Simulation summary

1. KRhSSe [R3m]: WC V/N 21.2 Å3/atom
2. MnSi2 [P6422]: HISS electronic DOS in a window of about ±0.2 eV centered on the Fermi energy 0.268 states/eV per atom, spin polarization ratio near the Fermi energy 7.41 %, largest local magnetic moment (spin contribution) 3.668 μ_B